Computed values

* a-InGaZnO₄ obtained at a quenching rate of 3 K ps⁻¹, O atom (bonded to 2 In, 1 Ga and 1 Zn; 2.70 Å from the defect) at interstitial H (charge -1; as H on metal; nearest metals Ga at 1.7 Å, Zn at 1.8 Å, Ga at 2.5 Å, In at 2.9 Å and In at 3.2 Å): DFT (r2SCAN) (remark: such values missed their lab check; a learned potential made the glass; usually not the lowest form at this charge) oxygen-17 quadrupolar coupling C_Q 1.85 MHz, electric field gradient asymmetry parameter 0.64